First-principles data

- NbWSe₂S₂ [No. 6]: DFT-LDA (remark: doubtful: it includes the strain energy of another functional's geometry) alloy formation enthalpy from the Pm parent compounds NbWS₄ and NbWSe₄ 2.533 meV atom⁻¹